First-principles data

According to r2SCAN+rVV10, the reaction Ru(EtCp)(dmpd) → C14H19Ru* + H* (by C-H scission; Ru(EtCp)(dmpd) = (2,4-dimethylpentadienyl)(ethylcyclopentadienyl)ruthenium) at a full inhibitor layer of ethanol (bound by EtOH → C2H5O* + ½ H2; 5.7 per nm²) on pristine Ru(0001) (1.57 nm² cell) (remark: an unconfirmed saddle; the inhibitors move aside, over an unknown barrier) has a transition-state C–H distance (reacting atoms) of 1.69 Å, a transition-state H–Ru distance (reacting atoms) of 1.69 Å and a transition-state C–Ru distance (reacting atoms) of 2.37 Å.